Calculated properties

Calculations on a complex of lanthanum substituting for zirconium and an oxygen-site vacancy in HZO (HfZrO4) in Pc (on the O sublattice with 1 Hf and 2 Zr neighbours, average bond length 2.11 Å, total magnetization 1 μB for q = -2 and 0 μB for q = -3) with HSE06 (remark: one charge is never the lowest (negative U)) yield a triple acceptor level (2-/3-) above Ev of 5.18 eV and a triple acceptor level (2-/3-) below Ec of 0.44 eV.
Calculations on interstitial Pd in wurtzite CdS in P63mc with HSE06 (remark: a lower state may be missing; less sure for a partly filled d or f shell; a charge may not be stable; this method missed its lab check) yield a double donor level (2+/+) above Ev of 0.10 eV and a double donor level (2+/+) below Ec of 2.13 eV.
With r2SCAN, we obtain for interstitial oxygen in A-type lanthanum oxide (total magnetic moment 1 μB for q = -1 and 0 μB for q = -2) (remark: one charge is never the lowest (negative U); this method missed its lab check) a double acceptor level (-/2-) above Ev of 1.01 eV and a double acceptor level (-/2-) below Ec of 3.21 eV.
Calculations on Ti on W's site in free-standing monolayer WS2 (2H) under 2% biaxial compression with r²SCAN+rVV10 (remark: such values missed their lab check) yield an acceptor level (0/-) above Ev of 0.71 eV, an acceptor level (0/-) below Ec of 1.40 eV, an absolute (0/-1) transition level (vacuum level = 0) of -5.16 eV, a double acceptor level (-/2-) above Ev of 1.69 eV, a double acceptor level (-/2-) below Ec of 0.42 eV and an absolute (-1/-2) transition level (vacuum level = 0) of -4.18 eV.
With DD-RSH-CAM, we obtain for scandium substituting for hafnium in hafnium silicate (HfSiO4) in I41/amd (remark: less sure for a partly filled d or f shell; a lower state may be missing; this method missed its lab check) a transition level (+/-) above Ev of 1.62 eV and a transition level (+/-) below Ec of 7.27 eV.
With DD-RSH-CAM, we obtain for erbium substituting for tin in inverse spinel zinc orthostannate in P4122 (remark: a charge may not be stable; the carriers may be the host's own; the host's gap may be too wide; this method missed its lab check; 4f levels left out) a donor level (+/0) above Ev of 1.87 eV and a donor level (+/0) below Ec of 2.91 eV.
Calculations on Al on Mo's site beside a vacancy of S in free-standing monolayer 2H-MoS2 with rev-vdW-DF2 (remark: such values missed their lab check) yield a donor level (+/0) above Ev of 0.00 eV, a donor level (+/0) below Ec of 1.72 eV, an absolute (+1/0) transition level (vacuum level = 0) of -6.16 eV, an acceptor level (0/-) above Ev of 0.92 eV, an acceptor level (0/-) below Ec of 0.81 eV and an absolute (0/-1) transition level (vacuum level = 0) of -5.24 eV.
Calculations on interstitial Ru in Zn4SeS3 in P-43m (an ordered alloy) with HSE06 (remark: a lower state may be missing; less sure for a partly filled d or f shell; the host's gap may be too narrow; this method missed its lab check) yield a double donor level (2+/+) above Ev of 1.26 eV, a double donor level (2+/+) below Ec of 1.77 eV, a donor level (+/0) above Ev of 2.11 eV and a donor level (+/0) below Ec of 0.93 eV.
Calculations on lead substituting for dysprosium in cubic dysprosium oxide (substitutional site 8a, coordination number 6 with O ligands, mean bond length at the site 2.28 Å) with G0W0 from r²SCAN + r²SCAN relaxation energies (remark: spin-orbit coupling matters here, and is left out; the host's gap may be too narrow; not converged with the cell's size; not checked against measurements; 4f levels left out) yield a transition level (+/-) above Ev of 2.59 eV.
Calculations on a complex of fluorine substituting for oxygen and lanthanum substituting for aluminum in sapphire (alumina) (most stable configuration of each charge state) with HSE06 (remark: its two charges lie on unlike sites or axes; not checked against measurements) yield a transition level (+/-) above Ev of 6.97 eV, a ∂(ε(+1/-1) − E_VBM)/∂P of 8 meV/GPa and a d[EC − ε(+1/-1)]/dP of 43 meV/GPa.
With HSE06 on r²SCAN geometries, we obtain for an extra Ir atom in amorphous Y2Si2O7 (mean over cells' lowest sites) (remark: not checked against measurements; a learned potential made the glass) a triple donor level (3+/2+) above Ev of 2.48 eV, a double donor level (2+/+) above Ev of 2.63 eV and a transition level (+/-) above Ev of 3.90 eV.
Calculations on the Al adatom at the Se surface of suspended single-layer Janus 2H-WSSe with dielectric-dependent range-separated hybrid r²SCAN (remark: such values missed their lab check) yield a donor level (+/0) above Ev of 1.78 eV, a donor level (+/0) below Ec of 0.98 eV and an absolute (+1/0) transition level (vacuum level = 0) of -4.33 eV.